At the DFT (r2SCAN) level, Ba2WRe2O12 (space group C2/c) (remark: with most of the surface rearranged) shows a surface energy weighted by Wulff facet area fractions of 0.29 J/m^2, an area fraction of the dominant facet family in the Wulff shape of 39 %, a flatness of the equilibrium crystal shape of 1.23, a Wulff shape elongation of 1, a sphericity of the Wulff shape of 0.90 and an E_form (5 nm NP) of -2.371 eV atom⁻¹. At the r²SCAN+rVV10 level, TlZr2AsSe2 (space group P-3m1) shows a surface energy weighted by Wulff facet area fractions of 0.54 J/m^2, an area fraction of the dominant facet family in the Wulff shape of 43 %, a flatness of the equilibrium crystal shape of 1.86, a Wulff shape elongation of 1, a sphericity of the Wulff shape of 0.83 and an E_form (5 nm NP) of -1.129 eV atom⁻¹.